Computed values

monoclinic ordered Bi<sub>2</sub>Te<sub>0.5</sub>Se<sub>2.5</sub> in Cm, monoclinic by HSE06+D3(BJ) (remark: doubtful: it includes the strain energy of another functional's geometry) => Bi<sub>2</sub>Te<sub>3</sub>–Bi<sub>2</sub>Se<sub>3</sub> mixing energy (R-3m endmembers as reference) -0.394 meV atom⁻¹